Simulation summary

Eu1 F2 [Pnma, no. 62] by r2SCAN meta-GGA (remark: the magnetic order is undecided) => magnetic moment 2.33 μB/atom
Cs2Ba2TiNb2O10 [Cmcm] by r2SCAN meta-GGA => formation energy -3.00 eV/atom
Au2 C1 Mo2 O2 [R-3m, no. 166] by r2SCAN meta-GGA => formation energy -0.86 eV/atom
Al2 Li2 N4 O1 Sr3 [P2_1/c, no. 14] by r2SCAN meta-GGA => bulk modulus 93 GPa
Li4CaGd2Al2N6 [C2/m] by r2SCAN meta-GGA => shear modulus 91 GPa, Young's modulus 215 GPa
Cd2 F9 H6 N3 Zn4 [Pmn2_1, no. 31] by HSE06 hybrid DFT => calculated band gap 4.63 eV
Al2 Li1 Sb1 Te2 [Cmc2_1, no. 36] by HSE06 hybrid DFT => calculated least direct gap 2.16 eV, calculated band gap with spin-orbit coupling 1.99 eV
F2 Ga1 H5 N2 [Pc, no. 7] by r2SCAN+rVV10 => density 3.12 g/cm³, cohesive energy 3.75 eV/atom